gaseous Ir(allyl)2, name: bis(allyl)iridium | ωB97X-D3(BJ) | shortest Ir-C distance (center to ligand): 2.100 Å | longest Ir-C distance (center to ligand): 2.144 Å | allyl-Ir-allyl angle: 162 degrees
aqueous oxidation of the Si-H bond of Si(OSiH3)3-H (a cluster model of silicon's native oxide) by H2O2 with HCl, multi-step oxidation pathway, 3 extra explicit waters, 1 mol L⁻¹ pre-associated etchant | LC-ωPBE-D3(BJ)/SMD//B3LYP-D4 (remark: this method missed its lab check) | Gibbs energy of the reactant complex relative to the separated reactants (25 °C): 39.1 kJ/mol | Gibbs energy of the intermediate relative to the separated reactants (adduct, 25 °C): 91.2 kJ/mol | Gibbs energy of the second transition state relative to the separated reactants (H-O forms, Si-H breaks and O-O breaks, 25 °C): 137.3 kJ/mol | Gibbs energy of the product complex relative to the separated reactants (25 °C): -436.3 kJ/mol
tin-doped ZrO<sub>2</sub>, monoclinic P21/c polymorph, 3.12% cation-site doping, no applied stress, one SQS realization with cell contents Zr<sub>31</sub>SnO<sub>64</sub> | DFT-r2SCAN (remark: not checked against measurements) | calculated band gap (counting any defect levels): 4.04 eV
Ti<sub>6</sub>O (space group P-31c), r2SCAN-relaxed structure | HSE06 + Boltzmann transport with a constant mean free path (remark: not checked against measurements) | transverse orbital magnetoresistance Δρ/ρ (averaged over three axes, with field times mean free path at 100 T nm): 2.9 % | transverse orbital magnetoresistance Δρ/ρ (averaged over three axes, with field times mean free path at 1000 T nm): 50 % | longitudinal orbital magnetoresistance Δρ/ρ (averaged over three axes, with field times mean free path at 100 T nm): 1.3 % | longitudinal orbital magnetoresistance Δρ/ρ (averaged over three axes, with field times mean free path at 1000 T nm): 18 %
clean (100) surface of silicon with p(2×2) ordering of buckled dimers, F atom (bonded to Si of the surface; one of 2 alike) of reacted F2 (split into 2 × F (on Si)), at a coverage of 0.85/nm² | PBEsol ΔSCF on r2SCAN+rVV10 geometries (remark: other products may be lower) | core-level F 1s binding energy (from the vacuum level of the adsorbate-free surface, calibrated to one measured line): 690.35 eV
(110) surface of molybdenum carrying 0.9 Cl per nm² on the terrace, etch step *MoCl + *Cl → MoCl2(g) (the Mo is an adatom, and takes Cl from the terrace), in-plane supercell area: 1.12 nm2 | rev-vdW-DF2//r2SCAN+rVV10 (remark: not checked against measurements; the open-shell product is less sure) | desorption energy of the gaseous product (from its lowest adsorbed form found): 6.05 eV
GaAs (F-43m) with Zn replacing 3.12% of the Ga atoms (6.9×10²⁰ cm⁻³), without spin-orbit coupling, periodic arrangement of neutral dopant atoms, undoped bulk r2SCAN cell dimensions | DFT-r2SCAN (remark: not checked against measurements) | Fermi level below the valence band edge: 0.218 eV | Fermi level below the conduction band edge: 1.131 eV
wurtzite GaN (space group P63mc) | DFT-r2SCAN | on-site force constant of N (softest direction): 19.4 eV/Å² | on-site force constant of N (intermediate direction): 19.4 eV/Å² | on-site force constant of N (stiffest direction): 19.5 eV/Å²
gaseous SiEtCl, name: chloro(ethyl)silicon | ωB97M-V//ωB97X-D3(BJ) | change in the cation's energy on relaxing from the neutral's geometry: -0.40 eV | change in the anion's energy on relaxing from the neutral's geometry: -0.20 eV
substitutional Co on the Cu sublattice at the Σ5 (310)/[001] STGB in θ-CuAl<sub>2</sub>, Γ = 1/0.91 atoms/nm² | DFT-PBEsol (remark: not checked against measurements) | segregation energy from a substitutional site in bulk CuAl2 (negative if bound) (most stable site): -0.09 eV
the gas-phase protolysis Ir(C2H4)2Cp + HCl → Ir(C2H4)2Cl + CpH | PBE0-D3(BJ)//ωB97X-D3(BJ) (remark: the same calculation in ωB97M-V missed its lab check on transition metals' reaction enthalpies) | reaction enthalpy at 298 K: 114.9 kJ/mol
In-Ga-O in the amorphous phase (In:Ga at. ratio 3:1), O atom (bonded to 3 In and 1 Ga; to 2 In and 1 Ga without the defect; 3.55 Å from the defect) at interstitial H (charge +1; as a hydroxyl; nearest metals In at 2.5 Å, In at 2.7 Å, In at 2.7 Å, In at 2.9 Å and In at 3.2 Å) | DFT-r2SCAN (remark: such values missed their lab check; a learned potential made the glass) | quadrupole coupling C_Q of ¹⁷O: 4.49 MHz | field-gradient asymmetry η: 0.33
gas-phase dissociative ionization e⁻ + GaMeEt → GaMe⁺ + C2H5 + 2 e⁻ | B2GP-PLYP-D3(BJ)//ωB97X-D3(BJ) (remark: not checked against measurements) | thermochemical threshold energy at 0 K: 8.96 eV
amorphous Si3N4 with 4.3 NH2 and 4.3 NH per nm², reaction [C2H3O2]* + Hf(NMe2)4 → NMe2* + [C2H3O2]Hf(NMe2)3 (Hf(NMe2)4 = tetrakis(dimethylamido)hafnium) at a full inhibitor layer of acetic acid (bound by AcOH + NH2* → C2H3O2* + NH3; 4.3 per nm²), less one molecule per cell,, 1.16 nm² cell | r2SCAN+rVV10 (remark: not checked against measurements; its edge-sharing tetrahedra may be unusually reactive; one patch of a glass that a learned potential made; the separated products may be too high; the slab has a lower form) | reaction energy (from the separated reactants to the separated products): -0.94 eV
*SiHF<sub>2</sub> → *SiHF + *F on t-WSi<sub>2</sub>(112) (tetragonal phase, Si-terminated) | harmonic transition-state theory on rev-vdW-DF2 (remark: this method missed its lab check on barriers; the surface itself rearranges; no saddle, as the path falls straight to the products) | log10 of the forward rate constant in s⁻¹ (200 °C): 9.0 | log10 of the forward rate constant in s⁻¹ (300 °C): 9.4 | log10 of the forward rate constant in s⁻¹ (400 °C): 9.8 | log10 of the backward rate constant in s⁻¹ (300 °C, per site at unit coverages): 7.6
HfO<sub>2</sub>:Ce in the polar orthorhombic phase at 12.5% cation substitution, the dopants filling adjacent (010) cation planes in turn, variable-cell relaxation to zero stress, Hf<sub>28</sub>Ce<sub>4</sub>O<sub>64</sub> supercell | DFT (LDA) (remark: not checked against measurements) | Hill bulk modulus: 234 GPa | Hill shear modulus: 108 GPa
second transition state in the aqueous cleavage of the Si-N bond of SiH3-NHSiH3 (a cluster model of hydrogen-rich nitride or polysilazane) by HF with H3O⁺, 3 further explicit waters, etchant at 1 mol/L, its parts already together, associative path; at this point: Si-N breaks | B3LYP-D4/C-PCM | Si-N distance (bond to the leaving group): 2.971 Å | magnitude of the imaginary frequency: 72 cm-1
O vacancy in the vicinity of the a-InGa<sub>3</sub>Zn<sub>2</sub>O<sub>8</sub>/a-HfO<sub>2</sub> interface, at a depth of 4.1 Å in amorphous InGa<sub>3</sub>Zn<sub>2</sub>O<sub>8</sub> from interface 1, with 1 Ga and 2 In nearest neighbors | DFT-HSE06 (remark: one site in one model; shallow levels aren't counted; a nearby site is lower; a lower structure may be missing) | stable charge across the gap of amorphous InGa3Zn2O8: 2 e
V<sub>2</sub>N (space group P-31m), interstitial H diffusion | RPBE on rescaled r2SCAN geometries (remark: not checked against measurements; reaching this path from the most stable site may cost more) | migration barrier for diffusion in three dimensions (without zero-point energy): 1.22 eV | migration barrier for diffusion in three dimensions (with zero-point energy from r2SCAN): 1.27 eV
GaCl<sub>3</sub> on Ir(111) with one fcc-hollow O per four surface Ir atoms in a (2×2) arrangement, molecular adsorption, coverage 0.98 nm⁻² | r2SCAN+rVV10 (remark: at best metastable, as a reacted form is lower in r2SCAN+rVV10) | shortest bond from adsorbate Cl to surface Ir: 2.44 Å | shortest bond from adsorbate Ga to surface O: 1.90 Å | largest change in Ga-Cl bond length on adsorption: 0.199 Å
dissociative electron attachment to gas-phase CHF=CH giving H⁻ + C<sub>2</sub>HF, parent molecule: 2-fluorovinyl radical | PBE0-D3(BJ)//ωB97X-D3(BJ) (remark: not checked against measurements) | thermochemical threshold energy at 0 K: 1.59 eV
decomposition of adsorbed SiF to F and Si adatoms over silicon-terminated PtSi(011) (lattice constants ordered b < a < c) | RPBE//rev-vdW-DF2 (remark: not checked against measurements) | reaction energy (each species adsorbed separately): -0.38 eV
dissociative electron capture by gaseous Ti(SiCl<sub>3</sub>)Cl<sub>3</sub> to give Ti(SiCl<sub>3</sub>)Cl<sub>2</sub> + Cl⁻ | r2SCAN-D4//ωB97X-D3(BJ) (remark: not checked against measurements) | thermochemical threshold energy at 0 K: 0.41 eV
amorphous Al<sub>2</sub>O<sub>3</sub> with 7.2 OH/nm², reaction Mo(C6H6)2 → Mo(C6H6)* + C6H6 at a full inhibitor layer of acetylacetone (enol) (bound by Hacac + OH* → C5H7O2* + H2O; 3.6 per nm²), less one molecule per cell,, 1.11 nm² slab cell, gas phase at 10 Pa | transition-state theory on optB88-vdW//r2SCAN+rVV10 (remark: not checked against measurements; a lower path may exist; a structure isn't fully relaxed; from a constrained structure, not a true saddle; one patch of a glass that a learned potential made; the constraint may raise the top; the slab has a lower form; the true top may be higher; with estimated vibrations) | log10 of the net rate per site in s⁻¹, ignoring competing reactions (150 °C): -18.0 | log10 of the net rate per site in s⁻¹, ignoring competing reactions (250 °C): -14.4 | log10 of the net rate per site in s⁻¹, ignoring competing reactions (350 °C): -11.9